Computed values

crystal	symmetry	case	functional	remark	result
Ti2Mn3Te4	Cm	-	PBEsol	doubtful	mean density of states in a window of roughly ±0.4 eV centred on EF 0.748 states/eV per atom; spin polarization P close to the Fermi level -2.35 %; largest local spin magnetic moment μ_spin 2.949 μ_B; ΔH_mix relative to Ti5Te4 (I4/m) and Mn5Te4 (I4/m) -0.427 meV/atom
NbMoSi	P-62m	Mn at the Mo position, 16.7% Mn substitution	AM05	-	mean density of states in a window of roughly ±0.4 eV centred on EF 0.435 states/eV per atom
La2ScRh4Ge3	C222	Bi substituting for Ge (8-fold site), 1 in 9	r²SCAN	-	mean density of states in a window of roughly ±0.4 eV centred on EF 0.549 states/eV per atom
α-SnO	P4/nmm	Ge substituting for Sn, 1 in 16	r2SCAN+rVV10	-	mean density of states in a window of roughly ±0.4 eV centred on EF 0.038 states/eV per atom
Nb8N	P42/mnm	Ti at the Nb position (14-fold site), sublattice concentration 1/32	AM05	-	mean density of states in a window of roughly ±0.4 eV centred on EF 0.943 states/eV per atom
BaYZn2Ge2	P63/mmc	Al substituting for Zn, 1 in 12	HSE06	-	mean density of states in a window of roughly ±0.4 eV centred on EF 0.427 states/eV per atom
L12 TiPd3	-	-	SCAN	doubtful: the average over energy may be far from the value at the Fermi level itself, and can even change the other way	mean density of states in a window of roughly ±0.4 eV centred on EF 0.732 states/eV per atom
HfSb2	P4/nmm	neutral Hf vacancy, 24-atom supercell	HISS	-	mean density of states in a window of roughly ±0.4 eV centred on EF 0.363 states/eV per atom
Y6In2N	Fm-3m	Ge at the In position, sublattice concentration 1/8	r2SCAN+SOC	-	mean density of states in a window of roughly ±0.4 eV centred on EF 0.764 states/eV per atom
BaCaCuO3	P-1	-	r2SCAN+SOC	-	mean density of states in a window of roughly ±0.4 eV centred on EF 0.122 states/eV per atom
FeIr3	P4/mmm	-	PBEsol	-	mean density of states in a window of roughly ±0.4 eV centred on EF 1.086 states/eV per atom; largest local spin magnetic moment μ_spin 2.275 μ_B
Sc2N	R-3m	-	r2SCAN+rVV10	-	mean density of states in a window of roughly ±0.4 eV centred on EF 0.732 states/eV per atom
ZrNiSi	Imm2	-	PBEsol	-	mean density of states in a window of roughly ±0.4 eV centred on EF 0.579 states/eV per atom
HfPd3Ga2	P-3m1	neutral Pd vacancy (next to 7 Ga, 1 Hf and 6 Pd), 36-atom supercell	PBEsol	-	mean density of states in a window of roughly ±0.4 eV centred on EF 0.455 states/eV per atom
Ta2Nb2Mn	I4/mmm	Sc at the Ta position, sublattice concentration 1/10	HSE06	-	mean density of states in a window of roughly ±0.4 eV centred on EF 0.770 states/eV per atom
Eu2MgSi2O7	P-421m	-	r²SCAN	-	mean density of states in a window of roughly ±0.4 eV centred on EF 1.276 states/eV per atom; spin polarization P close to the Fermi level 99.89 %; largest local spin magnetic moment μ_spin 6.855 μ_B
Ce2Ni5C3	P4/mbm	-	r²SCAN	-	mean density of states in a window of roughly ±0.4 eV centred on EF 0.790 states/eV per atom; spin polarization P close to the Fermi level 54.10 %; largest local spin magnetic moment μ_spin 0.745 μ_B
Sr2Pd4Zn5	Fmmm	Mg substituting for Zn (site 3 of 3), 1 in 15	r²SCAN	-	mean density of states in a window of roughly ±0.4 eV centred on EF 0.341 states/eV per atom
La2CuZnSi2	P-6m2	-	r²SCAN	-	mean density of states in a window of roughly ±0.4 eV centred on EF 0.608 states/eV per atom
Ag4Cu	C2/m	neutral N interstitial, 30-atom cell	optB88-vdW	-	mean density of states in a window of roughly ±0.4 eV centred on EF 0.271 states/eV per atom
Sc3Ir2Sn	P4/mmm	-	HSE06	-	mean density of states in a window of roughly ±0.4 eV centred on EF 0.299 states/eV per atom
Nb2RhAl3	P63/mmc	-	r²SCAN	doubtful: the average over energy may be far from the value at the Fermi level itself, and can even change the other way	mean density of states in a window of roughly ±0.4 eV centred on EF 0.555 states/eV per atom
Ti3Ge	I4/mmm	-	r2SCAN+SOC	-	mean density of states in a window of roughly ±0.4 eV centred on EF 1.008 states/eV per atom
Mg2PtSn	P4/mmm	-	sX-LDA	-	mean density of states in a window of roughly ±0.4 eV centred on EF 0.311 states/eV per atom